Computed values

Compound; System; Method; Remark; Shortest interfacial F-Zr bond, adsorbate F to substrate Zr [Å]; Shortest F-H···O hydrogen bond length, from adsorbate H to acceptor O [Å]; Largest Δd(F-H) on adsorption [Å]
HF adsorbed on hydroxylated monoclinic ZrO2(001), with 7.5 bridging OH per nm²; coverage 0.93 per nm², intact; r2SCAN+rVV10; at best metastable, as a reacted form is lower in r2SCAN+rVV10; 2.43; 1.51; 0.078